First-principles data

## triclinic C₆H₆Al₂F₂O₄ (space group P-1)
r2SCAN+D3(BJ) results
formation enthalpy: -1.06 eV/atom

## C6H28N6S6Si2 (space group P-1)
DFT-LDA results
remark: doubtful: the cell isn't fully relaxed
formation enthalpy: -0.54 eV/atom

## trigonal ordered HgBe₂S₁.₅Se₁.₅ (space group P3m1)
MACE-MPA-0+D3(BJ) (machine-learned potential) results
formation enthalpy: -0.60 eV/atom

## monoclinic MgGa₂Se₂S₂ (space group C2)
HSE results
formation enthalpy: -0.95 eV/atom

## orthorhombic Fe-Ga-Zn compound FeGaZn (space group Pmmm)
GGA-PBEsol results
formation enthalpy: -0.10 eV/atom

## BaCa3Se4 (space group Imma)
GGA-PBEsol results
formation enthalpy: -1.97 eV/atom

## monoclinic Rh-Co-Ni compound Rh₃Co₄Ni (space group Pm)
r²SCAN results
remark: doubtful: it includes the strain energy of another functional's geometry
formation enthalpy: 0.03 eV/atom

## tetragonal SrAgO₂ (strontium silver oxide) (space group P4/mmm)
r²SCAN results
formation enthalpy: -1.70 eV/atom

## orthorhombic Sr₂SnO₄ (strontium tin oxide) (space group Cmce)
PBEsol+D3(BJ) results
formation enthalpy: -2.74 eV/atom

## CsAlSe3 (space group Cc)
r²SCAN results
formation enthalpy: -1.10 eV/atom

## Co2NiGa3 (space group P4/mmm)
GGA-PBEsol results
formation enthalpy: -0.35 eV/atom

## orthorhombic Sn-Co-Pd-Ni compound Sn₄Co₂PdNi (space group Amm2)
GGA-PBEsol results
formation enthalpy: -0.02 eV/atom